compound	symmetry	case	functional	remark	result
Rb2AgInF6	Fm-3m	-	PBEsol+D3	-	effective mass of electrons 0.45 m₀
Ni2GeSi	Pmm2	+3% uniaxial strain parallel to [100]	MACE-MPA-0 (machine-learned potential)	doubtful	strain energy per atom 1.592 meV per atom; applied uniaxial stress (σ > 0 for tension) 1.404 GPa